First-principles data

NaBa3RuO6 (R-3c); PBEsol+DMFT (remark: not the ground state); largest lasting moment of a d shell in the paramagnet: 2.363 μB; largest instantaneous moment of a d shell: 2.678 μB
CSV2 (#166); PBEsol+DMFT; largest lasting moment of a d shell in the paramagnet: 0.207 μB; largest instantaneous moment of a d shell: 1.798 μB
As3Bi2Ni4PSb2 (#1); PBEsol+DMFT; largest lasting moment of a d shell in the paramagnet: 0.036 μB; largest instantaneous moment of a d shell: 1.015 μB; mass enhancement of the quasiparticles: 1.100
L12 Pd3Sn (#221); PBEsol+DMFT; largest lasting moment of a d shell in the paramagnet: 0.000 μB; largest instantaneous moment of a d shell: 0.673 μB
MnRhP (P-62m); PBEsol+DMFT; largest lasting moment of a d shell in the paramagnet: 3.287 μB; largest instantaneous moment of a d shell: 3.490 μB
HfNb2Ta2, (0001)-cut slab, around 10 Å in thickness, indices relative to the ordered structure's axes, outermost Ta exchanged for V; PBEsol+DMFT; largest lasting moment of a d shell in the paramagnet: 1.480 μB; largest instantaneous moment of a d shell: 2.402 μB; mass enhancement of the quasiparticles: 1.774
Al4Cr3 (#139); PBEsol+DMFT; largest lasting moment of a d shell in the paramagnet: 1.970 μB; largest instantaneous moment of a d shell: 2.667 μB
CrNaSe2 (#164), Co replacing Cr, substituted fraction x = 1/9; PBEsol+DMFT; largest lasting moment of a d shell in the paramagnet: 3.234 μB; largest instantaneous moment of a d shell: 3.430 μB
CoPtZn2 (P4/mmm), Al substituting for Zn, 1 in 16; PBEsol+DMFT; largest lasting moment of a d shell in the paramagnet: 0.852 μB; largest instantaneous moment of a d shell: 1.518 μB
Cu2MnSe4Si (#121), neutral missing Cu atom, 32-site supercell; PBEsol+DMFT; largest lasting moment of a d shell in the paramagnet: 4.792 μB; largest instantaneous moment of a d shell: 4.814 μB
NaCr3O8 (C2/m), N substituting for O (site 3 of 3), 1 in 24; PBEsol+DMFT; largest lasting moment of a d shell in the paramagnet: 2.793 μB; largest instantaneous moment of a d shell: 2.990 μB
GaMn2Zn (#123), In replacing Ga, substituted fraction x = 1/8; PBEsol+DMFT; largest lasting moment of a d shell in the paramagnet: 3.124 μB; largest instantaneous moment of a d shell: 3.361 μB